r2SCAN+rVV10//rev-vdW-DF2 predicts that the reaction 11/3 Ni2Al3(s) + Ni(acac)2(g) → 4/3 Al2O3(s) + 25/3 NiAl(s) + 13/2 C(s) + 7/2 CH4(g) (acac: acetylacetonate) (remark: this method missed its lab check, putting depositions too far uphill) has a reaction energy (electronic) of -17.00 eV, a Gibbs reaction energy at 200 °C, all gases at 1 bar each of -18.23 eV, a Gibbs reaction energy at 300 °C, all gases at 1 bar each of -18.43 eV and a Gibbs reaction energy at 400 °C, all gases at 1 bar each of -18.62 eV.